DFT results

Cu-site Ta in 2H-AlCuO₂ (space group P6₃/mmc, hexagonal) (25% Ta-doped) was studied in TASK (remark: doubtful: the moment doesn't fit the electron count, so bands are partly filled on this k-mesh), where its theoretical ε(lowest unoccupied) − ε(highest occupied) equals 0.000 eV.
Within PBEsol, a neutral S vacancy (next to 4 Zn) in Mg2CdZn3S6 (space group Cm) (24-atom cell, from the pure elements) (remark: doubtful: it relaxed to a cell whose proportions differ from the given one's by over 8%) is found to have a formation enthalpy of 3.92 eV.
Within PBEsol, Li₂TeF₆ (space group P312, trigonal) is found to have a bulk modulus K of 39 GPa.
Within r²SCAN, Al-site Tl in Al₂GaIn₃Sb₆ (space group P2, monoclinic) (1 of 4 replaced) is found to have an energy of substitution of 0.76 eV.
Within HSEsol+SOC, the (010) surface of AlHg₂KS₄ (space group I222, orthorhombic) (film thickness 11.2 Å) is found to have a theoretical direct gap Eg,dir of 2.980 eV.
A neutral Pt vacancy (13-fold site) in Pt₈SrBaB₂ (space group P6/mmm, hexagonal) (36-atom host supercell, chemical potentials taken from the elemental phases) was studied in PBEsol, where its formation enthalpy equals 1.95 eV.
The (010) surface of SnAuScS₂Se (space group Cmcm, orthorhombic) (film thickness 7.0 Å) was studied in r²SCAN, where its specific surface energy equals 0.24 J m-2.
The (110) surface of MoScO₄F (space group C2/m, monoclinic) (film thickness 10.5 Å) was studied in HISS, where its theoretical energy band gap equals 6.03 eV.
Within LAK, the (010) surface of HfGeO₄ (space group Cmmm, orthorhombic) (film thickness 13.3 Å) (remark: doubtful: it includes the strain energy of another functional's geometry) is found to have a specific surface energy of 1.32 J m-2.
A neutral Zr vacancy (site 3 of 4) in Zr₄Pb₃CaO₁₂ (space group P1, triclinic) (40-atom host supercell, chemical potentials taken from the elemental phases) was studied in PET-OMAD-S (machine-learned potential), where its formation enthalpy equals 12.62 eV.
Within r²SCAN, As-site Ge (6-fold site) in CuAs₃O₈ (space group C2/m, monoclinic) (1 of 12 replaced) is found to have a lattice constant a of 8.033 Å, a b lattice parameter of 5.294 Å, a unit-cell parameter c of 7.107 Å, a mean dopant–neighbour distance over the 6 closest atoms of 1.884 Å and a volumetric strain based on volume per atom of -5.041 %.
The (100) surface of NbRhNi (space group Amm2) (13.5 Å film) was studied in r2SCAN+rVV10, where its average DOS within approximately ±0.2 eV of the Fermi level equals 0.657 states/eV per atom.
The (101̄0) surface of AlAu₅ (space group P6̄2m, hexagonal) (film thickness 12.9 Å) was studied in r²SCAN, where its average DOS within approximately ±0.2 eV of the Fermi level equals 0.308 states/eV per atom.
A (100) surface slab of AlAu₂Ca₂ (≈15-Å-thick layer with the outermost Au substituted by Ag, indices in the ordered crystal's lattice basis) was studied in HSE06, where its theoretical energy band gap equals 0.00 eV.
Within PBEsol+D3(BJ), AgGaP2S6 (space group C2) (remark: doubtful: it includes the strain energy of another functional's geometry) is found to have a ΔEf of -0.41 eV atom⁻¹.
Within HSE06, MnAg₂SiS₄ (space group I4̄2m, tetragonal) is found to have a volume per atom of 21.8 Å³ per atom.
A neutral Ge vacancy (site 3 of 4) in SnSi₅C₂Ge₄ (space group P3m1, trigonal) (calculated in a cell of 36 atoms) was studied in HSE06, where its average DOS within approximately ±0.4 eV of the Fermi level equals 0.165 states/eV per atom.
Within PBEsol, a (110) surface slab of Ga₂PdRu (~9 Å thick, outermost Ga replaced by Al) is found to have an average DOS within approximately ±0.2 eV of the Fermi level of 0.462 states/eV per atom.
SnPb₅Se₄S₂ (space group P2/m, monoclinic) was studied in r2SCAN-L (remark: doubtful: it includes the strain energy of another functional's geometry), where its enthalpy of mixing ΔH_mix from the P2/m end members Pb₅SnS₆ and Pb₅SnSe₆ equals 10.02 meV/atom.
Within r²SCAN, Fe3CoPtNi3 (space group P4mm) is found to have an average DOS within approximately ±0.4 eV of the Fermi level of 0.745 states/eV per atom, a spin polarization near the Fermi level of -57.37 % and a maximum local spin moment of 3.054 μB.
Within HSE12s, Ga₄Rh₅Ti (space group P4/mmm, tetragonal) is found to have a theoretical energy band gap of 0.00 eV.
Within PET-OMat-S (machine-learned potential), Ni-site Co in Ni₂Ir₃La (space group P6/mmm, hexagonal) (1 of 12 replaced) is found to have an energy of substitution of 0.46 eV.
Within r²SCAN, S-site P (5-fold site) in Y₂OS₂ (space group P2₁/c, monoclinic) (1 of 16 replaced) is found to have a lattice constant a of 8.333 Å, a b lattice parameter of 6.918 Å, a unit-cell parameter c of 6.822 Å, a mean dopant–neighbour distance over the 5 closest atoms of 2.860 Å and a volumetric strain based on volume per atom of 0.466 %.
Within SG4, a neutral C vacancy (site 1 of 4) in Ti₆Hf₂C₅ (space group Cm, monoclinic) (26-atom host supercell, chemical potentials taken from the elemental phases) (remark: doubtful: it includes the strain energy of another functional's geometry) is found to have a formation enthalpy of 3.02 eV.
Within r²SCAN, the (100) surface of Cu₈Pd (space group I4/mmm, tetragonal) (film thickness 3.8 Å) is found to have a nearest-neighbor distance averaged over all atoms of 2.441 Å, an extent of the slab's atomic coordinates along the surface normal of 2.420 Å and a smallest interatomic separation of 2.376 Å.
Within r²SCAN, the (110) surface of Co4PtAl5 (space group P4/mmm) (5.9 Å film) is found to have a total magnetic moment per atom of 0.33 μB/atom.
Within r²SCAN, the (100) surface of Al₈Rh (space group I4/mmm, tetragonal) (film thickness 8.4 Å) is found to have a specific surface energy of 1.07 J m-2.
Within mBEEF, Zn₄Cd₄SSe₇ (space group P3m1, trigonal) is found to have a theoretical widest band gap in the vicinity of the Fermi level of 1.394 eV and a theoretical ε(lowest unoccupied) − ε(highest occupied) of 1.394 eV.
Cu-site Te in infinite-layer CuSrO₂ (space group P4/mmm, tetragonal) (1 of 8 replaced) was studied in HSE06 (remark: doubtful: the average over energy may be far from the value at the Fermi level itself, and can even change the other way), where its average DOS within approximately ±0.4 eV of the Fermi level equals 0.111 states/eV per atom.
Lu₂NBi (space group P4/nmm, tetragonal) was studied in PBEsol, where its volume per atom equals 21.3 Å³ per atom.
Within PBEsol, the (100) surface of MgBa₂F₆ (space group I4/mmm, tetragonal) (film thickness 8.0 Å) is found to have a specific surface energy of 0.48 J m-2.
Within r2SCAN+D3(BJ), S-site Cl (site 1 of 3) in Nb₂PdS₆ (space group C2/m, monoclinic) (8.33% Cl-doped) is found to have a lattice constant a of 11.87 Å, a b lattice parameter of 3.286 Å, a unit-cell parameter c of 9.898 Å, a mean dopant–neighbour distance over the 3 closest atoms of 2.540 Å and a volumetric strain based on volume per atom of 0.643 %.